Computed values

Q: What does PBEsol+SOC give for orthorhombic copper(II) molybdate (space group Cmcm, No. 63) (+2.4% uniaxial strain parallel to [100])?
A: The largest local spin magnetic moment μ<sub>spin</sub> is 0.607 μB and the max. abs. orbital moment on a single atom is 0.127 μB.

Task: estimate the MACE-MPA-0 (machine-learned potential) result for 2H-BaNiO3 (space group P63/mmc) (+2% biaxial strain in the (0001) plane, other dimensions held).
Answer: E(ε) − E(0) 8.355 meV atom⁻¹ and avg. in-plane stress (+ = tension) 4.783 GPa

Q: What does TASK give for triclinic H3 Se2 (space group P1, No. 1) (external pressure of 1 GPa) (remark: doubtful)?
A: The orientationally averaged effective hole mass (harmonic average) is 1.359 m0.

Q: What does DFT (r2SCAN) give for monoclinic Cu2 O4 Pd1 Pt1 (space group P2/m, No. 10)?
A: The atomic volume is 11.1 Å³ per atom.

Q: What does LAK give for cubic Cs2 F6 Ru1 (space group Fm-3m, No. 225)?
A: The largest local spin magnetic moment μ<sub>spin</sub> is 1.601 μB.

Task: estimate the DFT (PBEsol) result for tetragonal Cu1 Fe4 Sc5 (space group P4/mmm, No. 123).
Answer: total magnetic moment per atom 0.17 μB per atom

Q: What does Stillinger-Weber (force field) give for Zn2Cd2SSeTe2 (space group Amm2)?
A: The atomic volume is 27.2 Å³ per atom.

Task: estimate the DFT (PBEsol) result for MgPtO3 (space group P6322).
Answer: elastic stiffness coefficient c<sub>13</sub> 65.55 GPa, elastic stiffness coefficient c<sub>33</sub> 358.5 GPa, elastic stiffness coefficient c<sub>44</sub> 17.80 GPa, Voigt-Reuss-Hill Poisson ratio ν<sub>VRH</sub> 0.350, polycrystalline longitudinal elastic wave velocity v<sub>l</sub> 4.685 km s⁻¹ and transverse acoustic velocity v<sub>T</sub> in polycrystalline form 2.249 km s⁻¹

Q: What does HSEsol give for Sc4RuCo (space group I422) (at 4 GPa)?
A: The computed bandgap energy is 0.00 eV.

Task: estimate the rVV10 result for triclinic C<sub>6</sub>H<sub>4</sub>F<sub>4</sub>Br<sub>2</sub>P<sub>2</sub> (space group P-1, No. 2) (external pressure of 3 GPa).
Answer: atomic volume 13.0 Å³ per atom

Task: estimate the DFT (r2SCAN) result for rhombohedral Al2 C1 N1 O1 Sc1 (space group R-3m, No. 166).
Answer: atomic volume 11.1 Å³ per atom

Task: estimate the PET-OMat-S (machine-learned potential) result for orthorhombic dimolybdenum carbide (space group Pnma, No. 62).
Answer: ΔE<sub>f</sub> -0.16 eV/atom
Experiment gives Mo2C (phase not stated) a formation enthalpy of -10.9 kcal/mol (298 K).

Q: What does SevenNet-l3i5 (machine-learned potential) give for trigonal Cr1 Mo1 N4 V2 (space group P-3m1, No. 164) (P-3m1 chemical order, 18% hetero-pairs)?
A: The atomic volume is 9.2 Å³ per atom.

Task: estimate the hybrid DFT (HSE06) result for orthorhombic Al4 Au1 Co2 (space group Imm2, No. 44).
Answer: ΔE<sub>f</sub> -0.13 eV/atom

Q: What does PBE+U give for Cs2KNi2F7 (space group I4/mmm)?
A: The cell parameter a is 4.176 Å and the unit-cell edge length c is 23.03 Å.

Q: What does DSH give for monoclinic C2 N4 O4 S3 (space group C2/c, No. 15) (external pressure of 3 GPa)?
A: The computed bandgap energy is 3.49 eV.